Simulation summary

[r²SCAN+rVV10 shifted to the HSE06 gap] C₄HCl₂NO₂ [P2₁/c]: n(589 nm) at 29° from the a axis = 1.53, index of refraction for b-polarized light (589 nm) = 2.03, 589 nm refractive index for polarization 38° off the c-axis = 2.07
[r²SCAN+rVV10 shifted to the HSE06 gap] Ca₃Cu₂Br₈ [C2/m]: index of refraction for 589 nm light polarized perpendicular to the bc-plane = 1.84, refractive index along the c axis at 589 nm = 1.88, index of refraction for b-polarized light (589 nm) = 1.88